First-principles data

Sc₃CuPt in P2/c, monoclinic, 2 + 2 superlattice
functional: r²SCAN
average distance between Pt and its 8 nearest neighbours: 2.791 angstrom
average distance between Cu and its 8 nearest neighbours: 2.803 angstrom